Task: estimate the BLYP+SOC result for a (100)-oriented surface of orthorhombic CsNa2H3 (Immm) (film thickness 8.2 Å) (remark: doubtful: it includes the strain energy of another functional's geometry).
Answer: surface formation energy 0.19 J m⁻²

Task: estimate the HSE result for CsRbPdSe2 (C2/m).
Answer: cell volume per atom 31.4 Å³ per atom

Task: estimate the HLE17 result for Cd substituting for vanadium in monoclinic TiVCl6 (C2/m) (sublattice concentration 1/4) (remark: doubtful).
Answer: computed largest Eg near the Fermi energy 0.394 eV and computed electronic gap between occupied and empty levels 0.394 eV

Q: What does GAM give for rhombohedral ZnReF6 (R-3)?
A: The computed band-gap energy is 2.01 eV.

Task: estimate the GGA-PBEsol result for trigonal Yb2GdIn3 (P-3m1) (remark: doubtful: the cell and its end members may not have kept one structure).
Answer: ΔE_mix vs. Pm-3m YbIn and Pm-3m GdIn 4.041 meV/atom

Task: estimate the r²SCAN result for the (100) surface of MgTe (P42/mnm) (7.8 Å film).
Answer: VBM depth below vacuum 6.16 eV

Q: What does HISS give for a (010)-oriented surface of orthorhombic CaMg2S3 (Immm) (film thickness 10.8 Å) (remark: doubtful: it includes the strain energy of another functional's geometry)?
A: The surface formation energy is 0.41 J m⁻².

Q: What does HSE give for a (100)-oriented surface of tetragonal Ba2InO3Br (P4/nmm) (film thickness 6.4 Å)?
A: The CBM depth below vacuum is 2.69 eV.

Q: What does r²SCAN give for the (110) surface of WNi3Zn2 (P4/mmm) (7.5 Å film)?
A: The average nearest-neighbour interatomic distance is 2.470 Å, the film thickness measured between the outermost atomic centers is 5.898 Å and the minimum interatomic distance is 2.414 Å.

Task: estimate the HSEsol result for a (100)-oriented surface of orthorhombic TiIn (Pmma) (film thickness 9.7 Å).
Answer: computed band-gap energy 0.00 eV

Task: estimate the PBEsol+DMFT result for rhombohedral Fe3CoNi (R3m) (remark: not the ground state).
Answer: largest persistent d-electron local moment in the paramagnet 1.522 μ_B, maximum short-time (τ = 0) d-shell moment 2.260 μ_B and quasiparticle mass renormalization 2.756

Task: estimate the HSE result for rhombohedral YBiO3 (R-3).
Answer: lattice parameter a 6.007 Å, cell parameter along the c axis 14.84 Å, density 7.430 g/cc, average nearest-neighbour interatomic distance 2.223 Å and minimum interatomic distance 2.222 Å

Task: estimate the DFT-LDA result for a neutral Sc vacancy (next to 2 As and 4 Te) in monoclinic Sc4AsTe4 (C2/m) (relative to the pure elements, supercell of 27 atoms) (remark: doubtful: it includes the strain energy of another functional's geometry).
Answer: E_form 3.26 eV

Q: What does GGA-PBEsol give for tetragonal IrCu (P4/nmm)?
A: The Debye temperature from elastic wave velocities is 377.2 K.

Task: estimate the r²SCAN+rVV10 result for a (10-10)-oriented surface of trigonal Ni3Cu5In4 (P-3m1) (film thickness 11.1 Å).
Answer: work function φ 4.53 eV

Task: estimate the HSE result for monoclinic CsRbAg2S6 (C2).
Answer: Cs–neighbour distance averaged over the 20 closest atoms 4.128 Å and Rb–neighbour distance averaged over the 20 closest atoms 4.112 Å